MACE-MPA-0 (machine-learned potential) gives GaSb2O4Br in P4/mmm a lowest zone-centre optic mode frequency (negative when imaginary) of -81.96 cm-1.
PET-MAD-S 1.6 (machine-learned potential) gives Ge4SnTe5 in R-3m a lowest zone-centre optic mode frequency (negative when imaginary) of -91.22 cm-1.
PBEsol gives VGaRu2 in P4/mmm a lowest zone-centre optic mode frequency (negative when imaginary) of 125.8 cm-1.
PBEsol gives NbRhAu in I4mm a lowest zone-centre optic mode frequency (negative when imaginary) of 121.4 cm-1.
rVV10 predicts that ScGeSe3 in Cmc21 (+1% (010) biaxial strain, out-of-plane dimension fixed) has a lowest zone-centre optic mode frequency (negative when imaginary) of 27.75 cm-1.
PBEsol gives BeS2 in Pa-3 a lowest zone-centre optic mode frequency (negative when imaginary) of 200.1 cm-1, a mean high-frequency relative permittivity of 9.616, an orientationally averaged refractive index in the long-wavelength limit of 3.101 and an optical birefringence (extraordinary minus ordinary) of 0.000.
PBEsol gives KAgZn3O4 in Cm a lowest zone-centre optic mode frequency (negative when imaginary) of -73.36 cm-1.
r²SCAN+rVV10 gives CuSnSeS2 in C2/m (same cell size and shape as PdSnSeS2) a lowest zone-centre optic mode frequency (negative when imaginary) of 29.73 cm-1.
PET-OMAD-S (machine-learned potential) predicts that AuIrSe2 in R-3m has a lowest zone-centre optic mode frequency (negative when imaginary) of 63.65 cm-1.
PET-OMAD-S (machine-learned potential) predicts that CuAuSn in I4/mmm has a lowest zone-centre optic mode frequency (negative when imaginary) of 34.24 cm-1.
r2SCAN gives Ti2W3 in R-3m (+3% biaxial strain parallel to (0001)) a lowest zone-centre optic mode frequency (negative when imaginary) of 138.9 cm-1.
HSE06+D3(BJ) predicts that MgBiSbF12 in P1 has a lowest zone-centre optic mode frequency (negative when imaginary) of 68.37 cm-1.